At the DFT-PBEsol level, an In$_\text{Sn}$ center in CuPd$_2$Sn [P4/mmm] (substituted fraction x = 1/8) shows a DOS within ~0.4 eV of E$_F$ of 0.440 states/eV per atom. At the DFT-PBEsol level, a (010)-oriented surface of SbScTi$_2$ [Cmcm] (d$_{slab}$ = 9.8 Å) shows a calculated bandgap energy of 0.00 eV. According to DFT (LDA), an In$_\text{Pb}$ center in F$_7$PbSb [P-1] (substituted fraction x = 1/4) has a total magnetization of the cell of 1 μ_B and a largest local spin magnetic moment μ$_{spin}$ of 0.797 μ_B. At the HSE06+D3(BJ) level, a nanosheet of HfScTe$_4$ [P2/m] (layer count 2) shows a DOS within ~0.2 eV of E$_F$ of 0.342 states/eV per atom. According to DFT-PBEsol, a Te$_\text{I}$ (q = 0) center in AgIIn$_2$Te$_3$ [P1] (simulation box of 28 atoms) has a calculated largest energy gap near the Fermi level of 0.428 eV and a calculated gap between the highest occupied and lowest unoccupied levels of 0.000 eV. At the DFT-PBEsol level, a neutral Zn-on-Y antisite in YNi2Zn3 [P6/mmm] (36-atom cell, from the pure elements) shows a formation enthalpy of 2.59 eV. At the AM05 level, Pd2Ag7 [P-31m] (remark: doubtful) shows a DOS within ~0.4 eV of E$_F$ of 0.362 states/eV per atom. At the MVS level, the (11-20) surface of LaTlSeTe [R3m] (11.2 Å film) shows a CBM depth below vacuum of 2.91 eV. According to vdW-DF-C09, a Fe$_\text{Sn}$ center (site 2 of 4) in HfS$_2$Se$_8$Sn$_4$ [P3m1] (substituted fraction x = 1/12) (remark: doubtful: the run may have ended in a false, metastable or unconverged electronic or spin state) has a calculated gap between the highest occupied and lowest unoccupied levels of 0.000 eV. At the evGW0@PBEsol level, Ta2NbSe6H3 [Cm] shows a calculated bandgap energy of 2.36 eV. At the r2SCAN+D3(BJ) level, P$_3$S$_6$Sb [Pmc2$_1$] shows a formation energy of -0.14 eV per atom. According to DFT-r2SCAN, a Nb$_\text{Ti}$ center (10-fold site) in NiPtSi$_2$Ti$_2$ [R3m] (substituted fraction x = 1/8) has a ΔE$_{sub}$ of 1.29 eV.